Computed values

DFT-PBEsol run on Zn₄SeSPo₂ (space group I4̄) finished: Debye temperature derived from elastic moduli = 218.9 K